First-principles data

We ran PBE on cubic PbF2 (remark: doubtful) and found that its low-frequency dielectric constant is 35.5. When it is measured, the static permittivity is 29.3 (cubic, temperature doubtful, printed as about 20 K). We ran SevenNet-l3i5 (machine-learned potential) on Ge5 N8 Sn1 (space group R-3m) and found that its heat of formation is 0.09 eV atom⁻¹. When Cu1 O1 (space group P42/mmc) is calculated with r2SCAN, the average DOS within approximately ±0.2 eV of the Fermi level is 0.551 states/eV per atom and the Fermi velocity averaged over the Fermi surface is 2.974 10⁵ m/s. We ran optB88-vdW on Br1 Cl2 Rb3 (space group P-3m1) and found that its θD from elastic constants is 194.2 K. We ran PBE on CsCl-type CuZr (-1.5% biaxial strain in the (111) plane) and found that its Fermi velocity averaged over the Fermi surface is 3.077 10⁵ m/s, its spin polarisation in the vicinity of the Fermi level is -9.12 %, its maximum site-projected spin moment is 0.177 μ_B, its elastic strain energy is 5.030 meV/atom and its ⟨σ∥⟩ (tension positive) is -2.773 GPa. We ran revPBE on C7 Sn1 (space group P3m1) and found that its average DOS within approximately ±0.2 eV of the Fermi level is 0.135 states/eV per atom. We ran HSE03 on Al1 N2 Sc1 (space group P4/mmm) (+1.6% biaxial strain in the (110) plane, other dimensions held) and found that its theoretical band gap is 1.65 eV. We ran HSE06 on As1 Br1 Zn2 (space group R3m) (+2.25% shear strain between [0001] and [1-100]) and found that its theoretical smallest direct gap is 0.289 eV. We ran PW91 on As2 Ba1 Co1 Pt1 (space group I-4m2) (on the lattice of BaCoNiAs2) and found that its average DOS within approximately ±0.2 eV of the Fermi level is 0.681 states/eV per atom and its spin polarisation in the vicinity of the Fermi level is 12.38 %. When Br1 Cl2 I1 Sr2 (space group R3m) (+3.6% biaxial strain in the (0001) plane, other dimensions held) is calculated with PBEsol, the directional harmonic mean hole mass ⟨1/mh*⟩⁻¹ is 1.758 m₀, the elastic strain energy is 15.07 meV/atom and the ⟨σ∥⟩ (tension positive) is 1.842 GPa. We ran PBE on Cs2 Se1 (space group P63/mmc) (at 1 GPa) and found that its atomic volume is 40.7 Å^3/atom. We ran PET-OMat-S (machine-learned potential) on Cr2 Sb1 Te1 (space group P-6m2) and found that its heat of formation is 0.04 eV atom⁻¹. We ran HSE06@PBE on O2 Pt1 (space group P63mc) and found that its theoretical smallest direct gap is 3.456 eV. We ran AM05 on a sheet of B2PN (-1.5% biaxial strain in its plane) and found that its theoretical smallest direct gap is 1.655 eV. When matlockite-type SrFCl (space group P4/nmm) (+2.4% biaxial strain in the (001) plane) is calculated with PBEsol, the out-of-plane strain normal to (001) is -2.537 %. When CdZnS2 (space group P3m1) (-1.2% biaxial strain in the (10-10) plane) is calculated with mBJ, the directional harmonic mean hole mass ⟨1/mh*⟩⁻¹ is 0.842 m₀. We ran LDA on Co1 H2 O2 (space group P-3m1) (-1.5% biaxial strain in the (0001) plane) (remark: doubtful: the average over energy may be far from the value at the Fermi level itself, and can even change the other way) and found that its average DOS within approximately ±0.2 eV of the Fermi level is 0.826 states/eV per atom. We ran PBE0 on Ge1 Si3 (space group Cm) (+1% uniaxial strain along [001]) and found that its theoretical smallest direct gap is 1.649 eV. We ran PBE on TaVN2 (space group P3m1) and found that its atomic volume is 11.9 Å^3/atom. When Au1 In1 Sb2 (space group R3m) is calculated with PET-OMat-S (machine-learned potential) (remark: without LO-TO splitting), the highest-frequency Γ mode without LO–TO splitting is 151 1/cm. When ZrTa2Nb2N5 (space group R-3m) is calculated with PET-OMat-S (machine-learned potential), the atomic volume is 11.2 Å^3/atom. We ran vdW-DF-C09 on Co7 Ru1 (space group P4/mmm) (remark: doubtful: it includes the strain energy of another functional's geometry) and found that its heat of formation is 0.09 eV atom⁻¹. We ran r2SCAN on C1 N1 Nb1 Ta1 (space group Pmm2) (+2% uniaxial strain along [010]) and found that its unit cell dimension a is 2.859 angstrom, its unit-cell edge length b is 3.067 angstrom, its unit cell dimension c is 5.150 angstrom, its ρ is 11.03 g/cm³, its average nearest-neighbor distance is 2.239 angstrom and its d_min(Nb–first shell) is 2.235 angstrom. When half-Heusler DyPtBi (+1% biaxial strain in the (001) plane) is calculated with PBE, the ρ is 11.95 g/cm³, the average nearest-neighbor distance is 2.946 angstrom, the d_min(Dy–first shell) is 2.946 angstrom and the longest Dy–X distance (X = first-shell neighbor) is 2.946 angstrom.